Simulation summary

Formula, System, Functional, Remark, Result
amorphous 3:2:1 indium-gallium-zinc oxide, "In atom (bonded to 6 O; 3.77 Å from the defect) at interstitial H (charge +1; as a hydroxyl; nearest metals Ga at 2.4 Å, In at 2.6 Å, Ga at 2.7 Å, Ga at 2.7 Å and In at 3.2 Å)", LAK on r²SCAN geometries, "such values missed their lab check, which had only other elements; a learned potential made the glass", ¹¹⁵In nuclear quadrupole coupling constant (C_Q) -259 MHz
amorphous In-Ga oxide (In:Ga = 1:1), "In atom (bonded to 6 O; to 5 O without the defect; 2.91 Å from the defect) at interstitial H (charge -1; as a hydroxyl; nearest metals Ga at 2.3 Å, Ga at 2.6 Å, In at 2.6 Å, Ga at 2.7 Å and In at 2.7 Å)", r2SCAN meta-GGA, "such values missed their lab check, which had only other elements; a learned potential made the glass; metals trap two of the electrons, and in HSE06 such forms are almost never as stable as charge +1; includes a lasting rearrangement of the glass; the sign means little, as η is near 1", ¹¹⁵In nuclear quadrupole coupling constant (C_Q) -197 MHz; quadrupolar asymmetry parameter ηQ 0.92
amorphous indium-zinc oxide (5:1 In:Zn), "In atom (with a share of the trapped electrons; neighbours O at 2.12, 2.15 and 2.18 Å; nearest metal Zn at 2.76 Å; 1.23 Å from the defect) at an O vacancy (charge 0; the missing O was bonded to 2 In and 1 Zn; nearest metals In at 1.2 Å, In at 2.1 Å, Zn at 2.2 Å, Zn at 3.1 Å and In at 3.4 Å)", r2SCAN meta-GGA, "such values missed their lab check, which had only other elements; a learned potential made the glass", ¹¹⁵In nuclear quadrupole coupling constant (C_Q) 196 MHz; quadrupolar asymmetry parameter ηQ 0.14
amorphous indium-zinc oxide (2:1 In:Zn), "In atom (bonded to 5 O; 2.60 Å from the defect) at two interstitial H from a split H2 (charge 0; as one H on metal and a hydroxyl; the metals nearest to either H are Zn at 1.6 Å, Zn at 1.7 Å, In at 2.6 Å, Zn at 2.6 Å and In at 2.6 Å)", LAK on r²SCAN geometries, "such values missed their lab check, which had only other elements; a learned potential made the glass", ¹¹⁵In nuclear quadrupole coupling constant (C_Q) 374 MHz
amorphous 2:3:1 indium-gallium-zinc oxide, "In atom (bonded to 6 O at 2.12 to 2.30 Å), sample 6, generated by quenching, no defect introduced", HSE06 on r²SCAN geometries, "such values missed their lab check, which had only other elements; a learned potential made the glass", ¹¹⁵In nuclear quadrupole coupling constant (C_Q) 165 MHz
glassy In2O3, "In atom (bonded to 6 O; 2.97 Å from the defect) at an O vacancy (charge +2; the missing O was bonded to 3 In; nearest metals In at 2.2 Å, In at 2.4 Å, In at 2.6 Å, In at 3.0 Å and In at 3.4 Å)", LAK on r²SCAN geometries, "such values missed their lab check, which had only other elements; a learned potential made the glass", ¹¹⁵In nuclear quadrupole coupling constant (C_Q) -165 MHz
amorphous 3:1:1 indium-gallium-zinc oxide, "In atom (bonded to 6 O; 3.60 Å from the defect) at interstitial H (charge -1; as a hydroxyl; nearest metals Ga at 2.5 Å, In at 2.7 Å, Ga at 2.7 Å, In at 2.9 Å and Ga at 3.1 Å)", LAK on r²SCAN geometries, "such values missed their lab check, which had only other elements; a learned potential made the glass; it may ionize in a larger cell; metals trap two of the electrons, and in HSE06 such forms are almost never as stable as charge +1; includes a lasting rearrangement of the glass", ¹¹⁵In nuclear quadrupole coupling constant (C_Q) -188 MHz
amorphous In-Ga-Zn oxide (In:Ga:Zn = 2:1:2), "In atom (bonded to 5 O; 3.29 Å from the defect) at an O vacancy holding two H (charge +2; as one H on metal and a hydroxyl; the missing O was bonded to 1 In, 1 Ga and 1 Zn; nearest metals Ga at 1.7 Å, In at 2.3 Å, Zn at 2.4 Å, In at 3.3 Å and Zn at 3.4 Å)", r2SCAN meta-GGA, "such values missed their lab check, which had only other elements; a learned potential made the glass", ¹¹⁵In nuclear quadrupole coupling constant (C_Q) 101 MHz; quadrupolar asymmetry parameter ηQ 0.87